Calculated properties

## PtAl7F24 (P-1)
r²SCAN results
cell volume per atom: 11.8 Å^3/atom

## Ba3Ir2O9 (P-3m1), ion: Cu, by: interstitial, directions: 1
r2SCAN (on a learned potential's structures, which DFT didn't relax again where its forces were small, with any size correction from that potential's own relaxations) results
copper interstitial migration energy along the most favorable pathway: 2.47 eV